Simulation summary

We ran r²SCAN+rVV10 on Ag3CuAu2In2 (space group Pmm2) (remark: doubtful: it includes the strain energy of another functional's geometry) and found that its mixing enthalpy with respect to Pmm2 Ag₃Cu₃In₂ and Pmm2 Ag₃Au₃In₂ is -16.33 meV atom⁻¹.